DFT results

rev-vdW-DF2 run on ScGaN₂ (R3̄m, no. 166), constrained to the ScAlN₂ lattice (remark: without LO-TO splitting) finished: highest zone-center phonon frequency = 681 cm-1
optB88-vdW run on W₂Mo₂Se₃Te₅ (Pm, no. 6), uniaxial [010] strain of +1.5%, laterally clamped finished: density of states within about 0.4 eV of the Fermi level = 0.335 states/eV per atom
DFT-PBEsol run on RbMnSb (P4/nmm), +1.5% biaxial strain in the (001) plane (remark: doubtful) finished: mean electron effective mass = 1.49 m_e
DFT-HSE06 run on H12CuSnN2O6 (P-1), +3% biaxial strain in the (100) plane, other dimensions held finished: net magnetic moment = 0.05 μB/atom